Calculations on AlGaNAs (space group No. 156) (+2% biaxial strain in the (0001) plane) with SevenNet-0 (machine-learned potential) (remark: without LO-TO splitting) yield a highest-frequency Γ mode without LO–TO splitting of 607 cm^-1.